DFT results

- amorphous In-Ga-Zn oxide (In:Ga:Zn = 1:3:6), O atom (bonded to 1 Ga and 3 Zn; 3.52 Å from the defect) at interstitial H (charge -1; as H on metal; nearest metals Zn at 1.7 Å, Ga at 1.7 Å, Zn at 2.5 Å, Zn at 2.9 Å and Zn at 3.1 Å): DFT-r2SCAN (remark: not checked against measurements; a learned potential made the glass; usually not the lowest form at this charge; without the cell's charged background, about 0.2 eV higher per unit of positive charge; with the core hole its sign may differ) O 1s BE shift (initial state only) vs. mean O BE of the defect-free film 0.02 eV, initial-state ΔBE(O 1s) vs. the same atom without the defect -0.01 eV
- indium gallium oxide (amorphous, 2 In per 1 Ga), O atom (bonded to 3 In and 1 Ga; 3.48 Å from the defect) at interstitial H (charge -1; as H on metal; nearest metals In at 1.8 Å, In at 2.0 Å, Ga at 2.7 Å, In at 3.5 Å and In at 3.6 Å): DFT-r2SCAN (remark: not checked against measurements; a learned potential made the glass; usually not the lowest form at this charge; includes a lasting rearrangement of the glass; without the cell's charged background, about 0.2 eV higher per unit of positive charge; with the core hole its sign may differ) O 1s BE shift (initial state only) vs. mean O BE of the defect-free film -0.10 eV, initial-state ΔBE(O 1s) vs. the same atom without the defect -0.14 eV
- indium zinc oxide (amorphous, 2 In per 1 Zn), O atom (bonded to 3 In and 1 Zn; 3.56 Å from the defect) at an O vacancy (charge +2; the missing O was bonded to 1 In and 3 Zn; nearest metals Zn at 1.9 Å, Zn at 2.3 Å, Zn at 2.4 Å, In at 2.5 Å and In at 3.3 Å): DFT-r2SCAN (remark: not checked against measurements; a learned potential made the glass; without the cell's charged background, about 0.2 eV higher per unit of positive charge; with the core hole its sign may differ) O 1s BE shift (initial state only) vs. mean O BE of the defect-free film 0.06 eV, initial-state ΔBE(O 1s) vs. the same atom without the defect -0.09 eV
- indium gallium oxide (amorphous, 3 In per 1 Ga), O atom (bonded to 3 In and 1 Ga; 2.99 Å from the defect) at an O vacancy holding two H (charge 0; as two H on metals; the missing O was bonded to 2 In and 2 Ga; nearest metals Ga at 1.8 Å, In at 2.3 Å, Ga at 2.5 Å, In at 2.6 Å and Ga at 3.5 Å): DFT-r2SCAN (remark: not checked against measurements; a learned potential made the glass; with the core hole its sign may differ) O 1s BE shift (initial state only) vs. mean O BE of the defect-free film 0.23 eV, initial-state ΔBE(O 1s) vs. the same atom without the defect 0.01 eV
- non-crystalline In–Ga–Zn oxide with [In]:[Ga]:[Zn] = 4:1:1, O atom (bonded to 3 In and 1 Zn; 2.65 Å from the defect) at interstitial H (charge +1; as a hydroxyl; nearest metals In at 2.7 Å, Zn at 2.7 Å, Zn at 2.8 Å, In at 2.8 Å and In at 2.9 Å): DFT-r2SCAN (remark: not checked against measurements; a learned potential made the glass; without the cell's charged background, about 0.2 eV higher per unit of positive charge; with the core hole its sign may differ) O 1s BE shift (initial state only) vs. mean O BE of the defect-free film 0.55 eV, initial-state ΔBE(O 1s) vs. the same atom without the defect 0.14 eV
- non-crystalline In–Ga–Zn oxide with [In]:[Ga]:[Zn] = 3:1:1, O atom (bonded to 2 In and 1 Ga; to 1 In and 1 Ga without the defect; 3.54 Å from the defect) at an O vacancy holding two H (charge 0; as two H on metals; the missing O was bonded to 1 In and 2 Ga; nearest metals Ga at 2.0 Å, Ga at 2.2 Å, In at 2.7 Å, In at 3.4 Å and In at 3.6 Å): DFT-r2SCAN (remark: not checked against measurements; a learned potential made the glass; with the core hole its sign may differ) O 1s BE shift (initial state only) vs. mean O BE of the defect-free film -0.19 eV, initial-state ΔBE(O 1s) vs. the same atom without the defect 0.58 eV
- amorphous In-Ga-Zn oxide (In:Ga:Zn = 2:1:3), O atom (bonded to 2 Ga and 1 Zn; 3.73 Å from the defect) at interstitial H (charge -1; as H on metal; nearest metals Zn at 1.7 Å, Zn at 1.8 Å, Zn at 1.9 Å, Ga at 3.5 Å and In at 3.5 Å): DFT-r2SCAN (remark: not checked against measurements; a learned potential made the glass; usually not the lowest form at this charge; includes a lasting rearrangement of the glass; without the cell's charged background, about 0.2 eV higher per unit of positive charge; with the core hole its sign may differ) O 1s BE shift (initial state only) vs. mean O BE of the defect-free film -0.33 eV, initial-state ΔBE(O 1s) vs. the same atom without the defect -0.06 eV
- non-crystalline In–Ga–Zn oxide with [In]:[Ga]:[Zn] = 2:3:1, O atom (bonded to 2 Ga and 1 Zn; 2.87 Å from the defect) at an O vacancy (charge 0; the missing O was bonded to 1 In and 2 Ga; nearest metals Ga at 1.5 Å, In at 1.9 Å, Ga at 2.4 Å, Ga at 3.3 Å and Ga at 3.7 Å): DFT-r2SCAN (remark: not checked against measurements; a learned potential made the glass; with the core hole its sign may differ) O 1s BE shift (initial state only) vs. mean O BE of the defect-free film -0.33 eV, initial-state ΔBE(O 1s) vs. the same atom without the defect -0.10 eV
- gallium zinc oxide (amorphous, 1 Ga per 2 Zn), O atom (neighbours Ga at 1.81 Å (which has 3 O), Ga at 1.85 Å (4 O), Zn at 1.92 Å (3 O); 2.54 Å from the defect) at an O vacancy (charge 0; the missing O was bonded to 3 Ga and 1 Zn; nearest metals Ga at 1.6 Å, Ga at 1.7 Å, Ga at 2.1 Å, Zn at 2.4 Å and Ga at 3.1 Å): DFT-r2SCAN (remark: not checked against measurements; a learned potential made the glass; with the core hole its sign may differ) O 1s BE shift (initial state only) vs. mean O BE of the defect-free film 0.79 eV, initial-state ΔBE(O 1s) vs. the same atom without the defect 0.49 eV
- amorphous In-Ga-Zn oxide (In:Ga:Zn = 4:2:3), O atom (bonded to 1 In and 3 Zn; 3.17 Å from the defect) at an O vacancy (charge 0; the missing O was bonded to 1 In, 1 Ga and 1 Zn; nearest metals Ga at 1.7 Å, Zn at 1.9 Å, In at 2.4 Å, Zn at 3.0 Å and Zn at 3.5 Å): DFT-r2SCAN (remark: not checked against measurements; a learned potential made the glass; with the core hole its sign may differ) O 1s BE shift (initial state only) vs. mean O BE of the defect-free film -0.28 eV, initial-state ΔBE(O 1s) vs. the same atom without the defect 0.00 eV
- non-crystalline In–Ga–Zn oxide with [In]:[Ga]:[Zn] = 10:1:1, O atom (bonded to 3 In and 1 Ga; 2.61 Å from the defect) at an O vacancy with one H 3.3 Å away (charge -1; as H on metal; the missing O was bonded to 2 Ga and 1 Zn; the metals nearest to the vacant site are Ga at 1.6 Å, In at 2.0 Å, Ga at 2.2 Å, Zn at 3.3 Å and In at 3.7 Å): DFT-r2SCAN (remark: not checked against measurements; a learned potential made the glass; it may ionize in a larger cell; metals trap two of the electrons, and in HSE06 such forms are almost never as stable as charge +1; includes a lasting rearrangement of the glass; without the cell's charged background, about 0.2 eV higher per unit of positive charge; with the core hole its sign may differ) O 1s BE shift (initial state only) vs. mean O BE of the defect-free film 0.49 eV, initial-state ΔBE(O 1s) vs. the same atom without the defect 0.44 eV
- gallium zinc oxide (amorphous, 1 Ga per 5 Zn), O atom (bonded to 1 Ga and 2 Zn; 3.26 Å from the defect) at an O vacancy with one H 2.5 Å away (charge -1; as H on metal; the missing O was bonded to 1 Ga and 3 Zn; the metals nearest to the vacant site are Ga at 1.6 Å, Zn at 1.6 Å, Zn at 1.7 Å, Zn at 2.5 Å and Ga at 3.2 Å): DFT-r2SCAN (remark: not checked against measurements; a learned potential made the glass; metals trap two of the electrons, and in HSE06 such forms are almost never as stable as charge +1; without the cell's charged background, about 0.2 eV higher per unit of positive charge; with the core hole its sign may differ) O 1s BE shift (initial state only) vs. mean O BE of the defect-free film 0.01 eV, initial-state ΔBE(O 1s) vs. the same atom without the defect 0.08 eV
- non-crystalline In–Ga–Zn oxide with [In]:[Ga]:[Zn] = 5:1:6, O atom (bonded to 3 In and 1 Zn; 2.93 Å from the defect) at an O vacancy (charge +2; the missing O was bonded to 3 In; nearest metals In at 2.1 Å, In at 2.3 Å, In at 2.4 Å, In at 3.0 Å and In at 3.2 Å): DFT-r2SCAN (remark: not checked against measurements; a learned potential made the glass; without the cell's charged background, about 0.2 eV higher per unit of positive charge; with the core hole its sign may differ) O 1s BE shift (initial state only) vs. mean O BE of the defect-free film 0.77 eV, initial-state ΔBE(O 1s) vs. the same atom without the defect 0.35 eV
- non-crystalline In–Ga–Zn oxide with [In]:[Ga]:[Zn] = 1:1:2, O atom (bonded to 1 In and 2 Ga; 3.35 Å from the defect) at an O vacancy holding one H (charge -1; as H on metal; the missing O was bonded to 1 Ga and 2 Zn; nearest metals Zn at 1.6 Å, Ga at 1.7 Å, Zn at 2.1 Å, Zn at 3.2 Å and Ga at 3.3 Å): DFT-r2SCAN (remark: not checked against measurements; a learned potential made the glass; it may ionize in a larger cell; metals trap two of the electrons, and in HSE06 such forms are almost never as stable as charge +1; without the cell's charged background, about 0.2 eV higher per unit of positive charge; with the core hole its sign may differ) O 1s BE shift (initial state only) vs. mean O BE of the defect-free film 0.20 eV, initial-state ΔBE(O 1s) vs. the same atom without the defect -0.32 eV
- indium gallium oxide (amorphous, 1 In per 2 Ga), O atom (bonded to 1 In and 2 Ga; 2.04 Å from the defect) at interstitial H (charge +1; as a hydroxyl; nearest metals Ga at 2.4 Å, In at 2.6 Å, In at 2.7 Å, In at 3.0 Å and Ga at 3.1 Å): DFT-r2SCAN (remark: not checked against measurements; a learned potential made the glass; without the cell's charged background, about 0.2 eV higher per unit of positive charge; with the core hole its sign may differ) O 1s BE shift (initial state only) vs. mean O BE of the defect-free film 0.83 eV, initial-state ΔBE(O 1s) vs. the same atom without the defect 0.26 eV
- amorphous Ga-Zn oxide (Ga:Zn = 2:1), O atom (bonded to 1 Ga and 2 Zn; 2.92 Å from the defect) at an O vacancy holding one H (charge -1; as H on metal; the missing O was bonded to 3 Ga; nearest metals Ga at 1.2 Å, Ga at 1.8 Å, Ga at 2.8 Å, Ga at 2.9 Å and Zn at 3.5 Å): DFT-r2SCAN (remark: not checked against measurements; a learned potential made the glass; metals trap two of the electrons; without the cell's charged background, about 0.2 eV higher per unit of positive charge; with the core hole its sign may differ) O 1s BE shift (initial state only) vs. mean O BE of the defect-free film -0.64 eV, initial-state ΔBE(O 1s) vs. the same atom without the defect -0.15 eV
- a-InGaZnO$_4$ (cooling rate 3 K/ps), O atom (bonded to 1 In, 1 Ga and 2 Zn; 3.99 Å from the defect) at an O vacancy with one H 2.2 Å away (charge -1; as H on metal; the missing O was bonded to 1 In, 1 Ga and 2 Zn; the metals nearest to the vacant site are Ga at 1.7 Å, Zn at 1.8 Å, Zn at 2.3 Å, In at 2.4 Å and Zn at 2.9 Å): DFT-r2SCAN (remark: not checked against measurements; a learned potential made the glass; metals trap two of the electrons, and in HSE06 such forms are almost never as stable as charge +1; without the cell's charged background, about 0.2 eV higher per unit of positive charge; with the core hole its sign may differ) O 1s BE shift (initial state only) vs. mean O BE of the defect-free film -0.03 eV, initial-state ΔBE(O 1s) vs. the same atom without the defect -0.42 eV
- indium gallium oxide (amorphous, 1 In per 1 Ga), O atom (bonded to 3 In; 2.99 Å from the defect) at interstitial H (charge +1; as a hydroxyl; nearest metals In at 2.5 Å, Ga at 2.7 Å, In at 2.7 Å, In at 2.8 Å and Ga at 2.9 Å): DFT-r2SCAN (remark: not checked against measurements; a learned potential made the glass; without the cell's charged background, about 0.2 eV higher per unit of positive charge; with the core hole its sign may differ) O 1s BE shift (initial state only) vs. mean O BE of the defect-free film -0.33 eV, initial-state ΔBE(O 1s) vs. the same atom without the defect 0.03 eV
- indium zinc oxide (amorphous, 1 In per 5 Zn), O atom (bonded to 2 In and 3 Zn; 2.66 Å from the defect) at an O vacancy holding two H (charge +2; as one H on metal and a hydroxyl; the missing O was bonded to 2 In and 2 Zn; nearest metals Zn at 1.8 Å, In at 2.4 Å, In at 2.4 Å, Zn at 2.8 Å and Zn at 3.6 Å): DFT-r2SCAN (remark: not checked against measurements; a learned potential made the glass; without the cell's charged background, about 0.2 eV higher per unit of positive charge; with the core hole its sign may differ) O 1s BE shift (initial state only) vs. mean O BE of the defect-free film 0.48 eV, initial-state ΔBE(O 1s) vs. the same atom without the defect 0.17 eV
- indium zinc oxide (amorphous, 1 In per 3 Zn), O atom (bonded to 1 In and 3 Zn; 3.84 Å from the defect) at two interstitial H from a split H2 (charge 0; as one H on metal and a hydroxyl; the metals nearest to either H are Zn at 1.6 Å, Zn at 2.3 Å, Zn at 2.4 Å, Zn at 2.4 Å and Zn at 2.6 Å): DFT-r2SCAN (remark: not checked against measurements; a learned potential made the glass; with the core hole its sign may differ) O 1s BE shift (initial state only) vs. mean O BE of the defect-free film -0.28 eV, initial-state ΔBE(O 1s) vs. the same atom without the defect 0.15 eV
- a-Ga$_2$O$_3$, O atom (bonded to 3 Ga; 3.54 Å from the defect) at an O vacancy with one H 3.0 Å away (charge -1; as H on metal; the missing O was bonded to 3 Ga; the metals nearest to the vacant site are Ga at 1.5 Å, Ga at 1.8 Å, Ga at 2.3 Å, Ga at 3.2 Å and Ga at 3.5 Å): DFT-r2SCAN (remark: not checked against measurements; a learned potential made the glass; metals trap two of the electrons; without the cell's charged background, about 0.2 eV higher per unit of positive charge; with the core hole its sign may differ) O 1s BE shift (initial state only) vs. mean O BE of the defect-free film 0.24 eV, initial-state ΔBE(O 1s) vs. the same atom without the defect 0.23 eV
- indium zinc oxide (amorphous, 1 In per 2 Zn), O atom (bonded to 1 In and 3 Zn; 2.72 Å from the defect) at interstitial H (charge +1; as a hydroxyl; nearest metals Zn at 2.4 Å, Zn at 2.4 Å, Zn at 2.5 Å, Zn at 2.6 Å and In at 2.6 Å): DFT-r2SCAN (remark: not checked against measurements; a learned potential made the glass; without the cell's charged background, about 0.2 eV higher per unit of positive charge; with the core hole its sign may differ) O 1s BE shift (initial state only) vs. mean O BE of the defect-free film 0.34 eV, initial-state ΔBE(O 1s) vs. the same atom without the defect 0.12 eV
- gallium zinc oxide (amorphous, 1 Ga per 1 Zn), O atom (bonded to 1 Ga and 2 Zn; 3.75 Å from the defect) at interstitial H (charge -1; as a hydroxyl; nearest metals Zn at 2.5 Å, Ga at 2.6 Å, Ga at 2.6 Å, Zn at 2.7 Å and Zn at 2.9 Å): DFT-r2SCAN (remark: not checked against measurements; a learned potential made the glass; metals trap two of the electrons; without the cell's charged background, about 0.2 eV higher per unit of positive charge; with the core hole its sign may differ) O 1s BE shift (initial state only) vs. mean O BE of the defect-free film -0.31 eV, initial-state ΔBE(O 1s) vs. the same atom without the defect 0.02 eV
- non-crystalline In–Ga–Zn oxide with [In]:[Ga]:[Zn] = 1:3:2, O atom (bonded to 2 In, 1 Ga and 1 Zn; to 2 In and 1 Ga without the defect; 3.07 Å from the defect) at an O vacancy (charge 0; the missing O was bonded to 1 In, 1 Ga and 2 Zn; nearest metals In at 1.5 Å, Zn at 1.8 Å, Ga at 2.0 Å, Zn at 2.5 Å and Ga at 3.6 Å): DFT-r2SCAN (remark: not checked against measurements; a learned potential made the glass; with the core hole its sign may differ) O 1s BE shift (initial state only) vs. mean O BE of the defect-free film -0.30 eV, initial-state ΔBE(O 1s) vs. the same atom without the defect 0.06 eV
- gallium zinc oxide (amorphous, 5 Ga per 1 Zn), O atom (bonded to 2 Ga and 1 Zn; 3.13 Å from the defect) at an O vacancy (charge 0; the missing O was bonded to 3 Ga; nearest metals Ga at 1.5 Å, Ga at 1.5 Å, Ga at 2.4 Å, Ga at 2.9 Å and Ga at 3.3 Å): DFT-r2SCAN (remark: not checked against measurements; a learned potential made the glass; with the core hole its sign may differ) O 1s BE shift (initial state only) vs. mean O BE of the defect-free film -0.22 eV, initial-state ΔBE(O 1s) vs. the same atom without the defect 0.03 eV
- non-crystalline In–Ga–Zn oxide with [In]:[Ga]:[Zn] = 2:1:1, O atom (bonded to 1 In, 1 Ga and 1 Zn; 2.55 Å from the defect) at an O vacancy holding one H (charge -1; as H on metal; the missing O was bonded to 1 In and 2 Ga; nearest metals Ga at 1.9 Å, Ga at 2.0 Å, In at 2.3 Å, In at 3.0 Å and Zn at 3.5 Å): DFT-r2SCAN (remark: not checked against measurements; a learned potential made the glass; it may ionize in a larger cell; metals trap two of the electrons, and in HSE06 such forms are almost never as stable as charge +1; without the cell's charged background, about 0.2 eV higher per unit of positive charge; with the core hole its sign may differ) O 1s BE shift (initial state only) vs. mean O BE of the defect-free film 0.10 eV, initial-state ΔBE(O 1s) vs. the same atom without the defect 0.17 eV
- a-In$_2$O$_3$, O atom (bonded to 4 In; 3.46 Å from the defect) at an O vacancy (charge +2; the missing O was bonded to 3 In; nearest metals In at 2.1 Å, In at 2.2 Å, In at 2.4 Å, In at 2.8 Å and In at 3.3 Å): DFT-r2SCAN (remark: not checked against measurements; a learned potential made the glass; without the cell's charged background, about 0.2 eV higher per unit of positive charge; with the core hole its sign may differ) O 1s BE shift (initial state only) vs. mean O BE of the defect-free film 0.14 eV, initial-state ΔBE(O 1s) vs. the same atom without the defect -0.20 eV
- indium gallium oxide (amorphous, 1 In per 5 Ga), O atom (bonded to 3 Ga; 2.38 Å from the defect) at an O vacancy with one H 4.1 Å away (charge +1; as H on metal; the missing O was bonded to 3 Ga; the metals nearest to the vacant site are Ga at 2.2 Å, Ga at 2.6 Å, Ga at 2.9 Å, Ga at 3.1 Å and Ga at 3.1 Å): DFT-r2SCAN (remark: not checked against measurements; a learned potential made the glass; without the cell's charged background, about 0.2 eV higher per unit of positive charge; with the core hole its sign may differ) O 1s BE shift (initial state only) vs. mean O BE of the defect-free film 0.14 eV, initial-state ΔBE(O 1s) vs. the same atom without the defect -0.19 eV
- non-crystalline In–Ga–Zn oxide with [In]:[Ga]:[Zn] = 3:2:1, O atom (bonded to 4 In; 3.02 Å from the defect) at an O vacancy holding one H (charge +1; as H on metal; the missing O was bonded to 2 In and 1 Ga; nearest metals Ga at 1.8 Å, In at 2.2 Å, In at 2.3 Å, In at 3.6 Å and Ga at 3.7 Å): DFT-r2SCAN (remark: not checked against measurements; a learned potential made the glass; without the cell's charged background, about 0.2 eV higher per unit of positive charge; with the core hole its sign may differ) O 1s BE shift (initial state only) vs. mean O BE of the defect-free film 0.26 eV, initial-state ΔBE(O 1s) vs. the same atom without the defect 0.18 eV
- non-crystalline In–Ga–Zn oxide with [In]:[Ga]:[Zn] = 1:2:1, O atom (bonded to 3 Ga and 1 Zn; 2.91 Å from the defect) at interstitial H (charge -1; as H on metal; nearest metals Ga at 1.5 Å, Ga at 2.6 Å, Ga at 2.8 Å, Ga at 3.4 Å and Zn at 3.4 Å): DFT-r2SCAN (remark: not checked against measurements; a learned potential made the glass; usually not the lowest form at this charge; includes a lasting rearrangement of the glass; without the cell's charged background, about 0.2 eV higher per unit of positive charge; with the core hole its sign may differ) O 1s BE shift (initial state only) vs. mean O BE of the defect-free film 0.34 eV, initial-state ΔBE(O 1s) vs. the same atom without the defect 0.01 eV